1. Ca at the Cu(111)/TiN(111) coincidence interface with N-terminated TiN, one solute atom per 0.66 nm², matched at 4:3 surface cells, rotated by 30°, TiN strained by -2.4% and -2.4%: r2SCAN (remark: not checked against measurements; an idealized interface, with no sites tried inside the TiN; may depend strongly on the coverage; the two sides sheared, so it depends on the coverage) min E_seg vs. substitutional solute in bulk Cu (E_seg < 0: segregation favored) -1.96 eV
2. Ru at the coincidence interface of Cu(111) with two sheets of 2H-MoS2, one solute atom per 1.04 nm², matched at 19:12 surface cells, rotated by 6.6°, MoS2 strained by -0.2% and -0.2%: RPBE+D4 (remark: not checked against measurements; an idealized interface, with no sites tried inside the MoS2) min E_seg vs. substitutional solute in bulk Cu (E_seg < 0: segregation favored) -0.73 eV